Computed values

| Formula | System | Functional | Remark | Energy relative to AbBcA BaAcB stacking [meV per unit cell] | Electrostatic potential step (vacuum above minus below) [mV] | Electron transfer from the lower layer to the upper [×10¹² cm⁻²] |
|---|---|---|---|---|---|---|
| a bilayer of α-In2Se3 (fourfold side down) in AbBcA CbBaC stacking | sites lettered from the bottom, anions in capitals | r²SCAN+rVV10 | not checked against measurements; rough, as the gap is nearly or fully closed; a layer's own planes slip at some shifts, so it may keep its form only by symmetry | 0.14 | -2502.9 | -4.23 |